First-principles data

HSE06 predicts that molybdenum-site palladium (PdMo) in 2H-molybdenum diselenide in No. 194 (remark: this charge state isn't settled) has a nearest-neighbour Pd–Se distance, charge state -3 of 2.40 angstrom and a magnitude of the Pd displacement from its lattice site for defect charge -3 of 0.65 angstrom.